DFT results

* 4H-silicon carbide, In_{Si} center, 4H host, defect with net charge -1 on the hexagonal silicon lattice site: PBEsol (partly with r²SCAN force constants) + T-matrix (remark: not checked against measurements; the defect's scattering is probably a little low; a weak resonance can come from the cell's size; from a small supercell, whose images affect the defect strongly) ν_res for phonon scattering 4.2 THz